Calculated properties

Si: silicon with 2 Si added, structure 41c16b | PBEsol | energy from the start: 0.93 eV